Calculated properties

Compound  Case  Method  Remark  Principal ²⁹Si hyperfine value (smallest in size) [MHz]  Principal ²⁹Si hyperfine value (middle in size) [MHz]  Principal ²⁹Si hyperfine value (largest in size) [MHz]
Si  Ga<sub>Si</sub>-C<sub>i</sub> associate, charge 0, spin 1/2, about C2v symmetry, nucleus: Si with 4 Si at 2.36 to 2.37 Å, 4.95 Å from the atom with the most spin, mean of 4 alike  HSE06 hybrid DFT  the isotropic part lacks core polarization  -4.56  -4.73  -5.27
β-SiC  V<sub>C</sub>-V<sub>Si</sub> associate, 3C polytype, charge 0, spin 1, about C3v symmetry, nucleus: Si with 4 C at 1.88 to 1.89 Å, 4.65 Å from the atom with the most spin, mean of 3 alike  HSE06 hybrid DFT  the isotropic part lacks core polarization  -1.15  -1.20  -2.14